First-principles data

| Compound | Case | Functional | Remark | Result |
|---|---|---|---|---|
| a-InZnO (In:Zn = 1:5) | Zn atom (bonded to 4 O at 1.93 to 2.00 Å) (the lower in coupling of 2 such), undefected host, quenched structure no. 2 | r2SCAN | such values missed their lab check; a learned potential made the glass | QCC C_Q for Zn-67 -8.2 MHz; electric-field-gradient (EFG) asymmetry η 0.81 |
| non-crystalline InGaZnO4 formed by cooling at 270 kelvin per picosecond | Zn atom (bonded to 4 O at 1.93 to 2.12 Å), undefected host, quenched structure no. 7 | LAK on r2SCAN geometries | such values missed their lab check; a learned potential made the glass | QCC C_Q for Zn-67 27.1 MHz |
| a-InGaZnO (In:Ga:Zn = 1:3:6) | Zn atom (with a share of the trapped electrons; neighbours O at 1.93, 2.05 and 2.06 Å; nearest metal Zn at 2.50 Å; 3.02 Å from the defect) at interstitial H (charge -1; as a hydroxyl; nearest metals Ga at 2.3 Å, Zn at 2.4 Å, Zn at 2.5 Å, Zn at 2.6 Å and Zn at 2.6 Å) | LAK on r2SCAN geometries | such values missed their lab check; a learned potential made the glass; metals trap two of the electrons, and in HSE06 such forms are almost never as stable as charge +1; includes a lasting rearrangement of the glass | QCC C_Q for Zn-67 14.1 MHz; electric-field-gradient (EFG) asymmetry η 0.36 |
| a-InGaZnO (In:Ga:Zn = 2:1:1) | Zn atom (neighbours O at 1.87, 1.93 and 1.96 Å; nearest metal Zn at 3.13 Å; 2.93 Å from the defect) at interstitial H (charge +1; as a hydroxyl; nearest metals Zn at 2.3 Å, Ga at 2.4 Å, Zn at 2.9 Å, Zn at 3.0 Å and In at 3.0 Å) | HSE06 on r2SCAN geometries | such values missed their lab check; a learned potential made the glass; the structure isn't a minimum in HSE06 | QCC C_Q for Zn-67 50.9 MHz; electric-field-gradient (EFG) asymmetry η 0.28 |
| a-InZnO (In:Zn = 1:1) | Zn atom (bonded to 4 O; 3.34 Å from the defect) at interstitial H (charge -1; as H on metal; nearest metals Zn at 1.7 Å, In at 1.8 Å, Zn at 2.5 Å, In at 2.8 Å and Zn at 3.3 Å) | HSE06 on r2SCAN geometries | such values missed their lab check; a learned potential made the glass; usually not the lowest form at this charge | QCC C_Q for Zn-67 -18.7 MHz |
| a-GaZnO (Ga:Zn = 1:1) | Zn atom (bonded to 3 O; to 4 O without the defect; 2.30 Å from the defect) at an O vacancy (charge 0; the missing O was bonded to 2 Ga and 2 Zn; nearest metals Ga at 1.4 Å, Ga at 1.6 Å, Zn at 2.3 Å, Zn at 2.8 Å and Zn at 2.9 Å) | r2SCAN | such values missed their lab check; a learned potential made the glass | QCC C_Q for Zn-67 44.9 MHz; electric-field-gradient (EFG) asymmetry η 0.61 |
| amorphous In-Ga-Zn oxide (In:Ga:Zn = 5:1:6) | Zn atom (bonded to 5 O at 2.02 to 2.24 Å), defect-free, quenched sample 2 | LAK on r2SCAN geometries | such values missed their lab check; a learned potential made the glass | QCC C_Q for Zn-67 17.5 MHz |
| a-InGaZnO (In:Ga:Zn = 1:1:4) | Zn atom (bonded to 4 O; 3.89 Å from the defect) at an O vacancy holding one H (charge +1; as H on metal; the missing O was bonded to 1 In and 2 Zn; nearest metals Zn at 1.8 Å, In at 2.0 Å, Zn at 3.0 Å, Zn at 3.1 Å and Ga at 3.1 Å) | HSE06 on r2SCAN geometries | such values missed their lab check; a learned potential made the glass | QCC C_Q for Zn-67 22.3 MHz |
| amorphous In-Ga-Zn oxide (In:Ga:Zn = 1:3:2) | Zn atom (bonded to 4 O; 3.48 Å from the defect) (the higher in coupling of 2 such) at an O vacancy (charge 0; the missing O was bonded to 3 Ga; nearest metals Ga at 1.4 Å, Ga at 1.7 Å, Ga at 1.9 Å, Zn at 3.5 Å and Zn at 3.5 Å) | LAK on r2SCAN geometries | such values missed their lab check; a learned potential made the glass | QCC C_Q for Zn-67 17.5 MHz |
| a-InGaZnO (In:Ga:Zn = 1:4:1) | Zn atom (bonded to 5 O at 1.91 to 2.41 Å), undefected host, quenched structure no. 1 | r2SCAN | such values missed their lab check; a learned potential made the glass; the sign means little, as η is near 1 | QCC C_Q for Zn-67 -24.1 MHz; electric-field-gradient (EFG) asymmetry η 0.96 |
| a-InGaZnO (In:Ga:Zn = 1:1:2) | Zn atom (bonded to 4 O; 3.86 Å from the defect) at an O vacancy holding one H (charge +1; as H on metal; the missing O was bonded to 1 In and 2 Zn; nearest metals Zn at 1.8 Å, Zn at 1.9 Å, In at 2.8 Å, Zn at 2.8 Å and Zn at 3.3 Å) | LAK on r2SCAN geometries | such values missed their lab check; a learned potential made the glass | QCC C_Q for Zn-67 -21.1 MHz |
| a-InGaZnO (In:Ga:Zn = 2:1:2) | Zn atom (bonded to 4 O at 1.94 to 2.08 Å), undefected host, quenched structure no. 4 | r2SCAN with semicore states | such values missed their lab check; a learned potential made the glass | QCC C_Q for Zn-67 -26.9 MHz |
| a-InGaZnO (In:Ga:Zn = 4:2:3) | Zn atom (bonded to 5 O at 1.92 to 2.38 Å), undefected host, quenched structure no. 6 | LAK on r2SCAN geometries | such values missed their lab check; a learned potential made the glass | QCC C_Q for Zn-67 -13.6 MHz |
| a-InGaZnO (In:Ga:Zn = 3:1:2) | Zn atom (bonded to 4 O; 2.48 Å from the defect) at interstitial H (charge -1; as a hydroxyl; nearest metals Zn at 2.3 Å, Zn at 2.5 Å, In at 2.6 Å, In at 2.6 Å and In at 2.9 Å) | HSE06 on r2SCAN geometries | such values missed their lab check; a learned potential made the glass; it may ionize in a larger cell; metals trap two of the electrons, and in HSE06 such forms are almost never as stable as charge +1 | QCC C_Q for Zn-67 -19.3 MHz |
| a-GaZnO (Ga:Zn = 1:2) | Zn atom (bonded to 4 O; 3.49 Å from the defect) at an O vacancy (charge 0; the missing O was bonded to 2 Ga and 1 Zn; nearest metals Ga at 1.6 Å, Ga at 1.6 Å, Zn at 2.9 Å, Zn at 3.4 Å and Zn at 3.4 Å) | LAK on r2SCAN geometries | such values missed their lab check; a learned potential made the glass; includes a lasting rearrangement of the glass | QCC C_Q for Zn-67 -20.2 MHz |
| amorphous In-Ga-Zn oxide (In:Ga:Zn = 2:1:3) | Zn atom (bonded to 4 O; 2.84 Å from the defect) at interstitial H (charge -1; as H on metal; nearest metals Ga at 1.7 Å, Zn at 2.0 Å, Zn at 2.4 Å, Zn at 2.8 Å and Zn at 3.2 Å) | r2SCAN | such values missed their lab check; a learned potential made the glass; usually not the lowest form at this charge | QCC C_Q for Zn-67 -26.4 MHz; electric-field-gradient (EFG) asymmetry η 0.78 |
| a-InZnO (In:Zn = 1:3) | Zn atom (bonded to 3 O and 1 H; to 4 O without the defect; 1.73 Å from the defect) at interstitial H (charge -1; as H on metal; nearest metals Zn at 1.6 Å, Zn at 1.7 Å, Zn at 2.6 Å, Zn at 2.6 Å and Zn at 2.8 Å) | HSE06 on r2SCAN geometries | such values missed their lab check; a learned potential made the glass; usually not the lowest form at this charge; includes a lasting rearrangement of the glass | QCC C_Q for Zn-67 20.1 MHz |
| amorphous In-Ga-Zn oxide (In:Ga:Zn = 1:2:1) | Zn atom (bonded to 5 O; to 4 O without the defect; 3.86 Å from the defect) at an O vacancy holding two H (charge +2; as one H on metal and a hydroxyl; the missing O was bonded to 1 In, 2 Ga and 1 Zn; nearest metals Ga at 1.7 Å, Ga at 2.2 Å, In at 2.4 Å, Zn at 2.5 Å and Zn at 3.6 Å) | r2SCAN | such values missed their lab check; a learned potential made the glass | QCC C_Q for Zn-67 -25.0 MHz; electric-field-gradient (EFG) asymmetry η 0.41 |
| a-InGaZnO (In:Ga:Zn = 3:1:1) | Zn atom (neighbours O at 1.96, 2.01 and 2.04 Å; H at 1.69 Å; nearest metal In at 3.10 Å; 1.69 Å from the defect) at an O vacancy holding two H (charge 0; as two H on metals; the missing O was bonded to 2 In and 2 Zn; nearest metals Zn at 1.9 Å, In at 2.2 Å, Zn at 2.5 Å, In at 2.5 Å and Zn at 3.0 Å) | HSE06 on r2SCAN geometries | such values missed their lab check; a learned potential made the glass | QCC C_Q for Zn-67 19.3 MHz; electric-field-gradient (EFG) asymmetry η 0.88 |
| a-GaZnO (Ga:Zn = 2:1) | Zn atom (bonded to 4 O; 3.22 Å from the defect) at interstitial H (charge -1; as H on metal; nearest metals Ga at 1.6 Å, Zn at 1.8 Å, Ga at 2.9 Å, Ga at 3.2 Å and Zn at 3.2 Å) | LAK on r2SCAN geometries | such values missed their lab check; a learned potential made the glass; usually not the lowest form at this charge; includes a lasting rearrangement of the glass | QCC C_Q for Zn-67 18.2 MHz |
| a-GaZnO (Ga:Zn = 1:5) | Zn atom (bonded to 3 O; to 4 O without the defect; 1.71 Å from the defect) at an O vacancy (charge 0; the missing O was bonded to 1 Ga and 2 Zn; nearest metals Ga at 1.6 Å, Zn at 1.6 Å, Zn at 1.7 Å, Zn at 3.2 Å and Ga at 3.3 Å) | LAK on r2SCAN geometries | such values missed their lab check; a learned potential made the glass | QCC C_Q for Zn-67 16.6 MHz |